First-principles data

## bilayer with W0.75Mo0.25Se2 on top of ZrS2
HSE06 with r2SCAN's spin-orbit shift results
calculated energy gap of ZrS2: 1.981 eV
calculated energy gap of W0.75Mo0.25Se2: 1.741 eV

## interface between Ca and AlN(0001)
r2SCAN with HSE06 band edges results
remark: this method failed its lab check
ΦBn: 2.46 eV
ΦBp: 3.15 eV

## ZnTe/AlSb0.875P0.125 interface on AlSb(110)
HSE06 + spin-orbit coupling results
valence band offset ΔEv (positive if lower in AlSb0.875P0.125): -0.368 eV
calculated energy gap of ZnTe: 1.843 eV
calculated energy gap of AlSb0.875P0.125: 1.416 eV

## PdSi3–ZrO2 interface
DFT (r2SCAN) results
remark: a learned potential made the glass; this method failed a lab check: effective work function on HfO₂
EWF: 3.856 eV